| Compound | Case | Theory | Remark | Minimum W-Ir internuclear distance [Å] | Bader charge on the tungsten solute [e] | GB expansion along the plane normal, referenced to the clean GB [Å] |
|---|---|---|---|---|---|---|
| W impurity at the fcc Ir Σ9 (114)[1-10] symmetric tilt GB | substituting for Ir, 0.8 solute atoms per nm² | r2SCAN | a lower structure may exist | 2.65 | 1.37 | 0.00 |